First-principles data

Crystal & System & Theory & Remark & CBM depth below vacuum [eV] \\
\hline
La2GeBr2 & ultrathin sheet, isotropic in-plane strain of +1.6% & TPSS & - & 4.20 \\
lead(II) oxide & ultrathin sheet & MS2 & - & 2.05 \\
indium(I) iodide & ultrathin sheet & PBE & - & 2.75 \\
B2PN & ultrathin sheet & HSE03 & - & 2.85 \\
lead bromide & ultrathin sheet & r2SCAN & - & 4.11 \\
BiSbS3 & ultrathin sheet, isotropic in-plane strain of +0.8% & PBE & doubtful & 5.44 \\
indium(III) chloride & ultrathin sheet & PBE & - & 4.20 \\
InSb3Te6 & ultrathin sheet & PW91 & doubtful & 4.80 \\
SnCdSSe & ultrathin sheet, isotropic in-plane strain of +0.8% & LDA & doubtful & 4.03 \\
titanium disulfide & ultrathin sheet, lattice fixed to that of SnS2 & HSE06 & - & 5.41 \\
cadmium iodide & ultrathin sheet, isotropic in-plane strain of +1% & LDA & - & 4.04 \\
palladium ditelluride & ultrathin sheet, isotropic in-plane strain of -1% & r2SCAN & - & 3.83 \\
ZrSSe & ultrathin sheet, isotropic in-plane strain of -1.6% & vdW-DF-C09 & doubtful & 5.21 \\
Bi2Te2Se & ultrathin sheet, isotropic in-plane strain of -0.8% & PBEsol & - & 4.46 \\
GeBi2STe3 & ultrathin sheet & LDA & doubtful & 5.19 \\
In2GaBi3S9 & ultrathin sheet & PW91 & doubtful & 5.03 \\
CaH2O2 & sheet & HSE06@PBE & - & 0.99 \\
Bi2InSbS6 & sheet & PBE & doubtful & 4.85 \\
In2TeSe & sheet & PW91 & doubtful & 4.20 \\
Ge2Sc2S5 & ultrathin sheet & WC & - & 5.13 \\
ordered GeSe0.25S1.75 & ultrathin sheet & r2SCAN & doubtful & 5.60 \\
TlGaSSe & sheet & HSE06 & doubtful & 4.93 \\
BiSbSe3 & ultrathin sheet & LDA & doubtful & 5.26 \\
AlGa2Sb3S9 & sheet & PBE & doubtful & 4.87 \\